DFT results

DFT-HSE06 gives Cd<sub>2</sub>InO<sub>6</sub>Sb (#146) an electron effective mass m* of 0.21 m_0.

TASK gives KNbO3 (Amm2) (at 7.5 GPa) an electron effective mass m* of 0.48 m_0.

mBJ gives GeMgO<sub>3</sub> ilmenite (-0.5% uniaxial strain parallel to [1-100]) an electron effective mass m* of 0.43 m_0.

r2SCAN+rVV10 predicts that AgAlMg<sub>2</sub>Te<sub>4</sub> (#121) (biaxially strained by -1% in the (100) plane) has an electron effective mass m* of 0.17 m_0.

DFT (LDA) gives C<sub>2</sub>CsCu (#123) an electron effective mass m* of 0.47 m_0.

DFT (LDA) gives CH2ClI (Pna21) (-0.5% biaxial strain in the (001) plane) an electron effective mass m* of 1.53 m_0.

DFT-PBEsol predicts that CaHfLa<sub>2</sub>O<sub>6</sub> (#148) (remark: doubtful) has an electron effective mass m* of 3.34 m_0.

DFT-PBEsol predicts that Cs<sub>3</sub>KO<sub>6</sub>Rb<sub>2</sub> (#44) has an electron effective mass m* of 0.60 m_0.